Calculated properties

| Crystal | Space group | Case | Method | Calculated minimum direct energy gap [eV] |
|---|---|---|---|---|
| Ta2SnO6 | C2/m | (010) surface, 7.7 Å film | HSE06 | 3.682 |
| thallium indium titanium fluoride TlInTiF6 | Cm | (010) surface, thickness t = 12.1 Å | HISS | 3.904 |
| RbLiTeCl6 | P312 | (11-20) surface, thickness t = 6.6 Å | HSE12s | 2.900 |
| trigonal potassium hexahydridosilicate | - | - | HSE06 | 3.037 |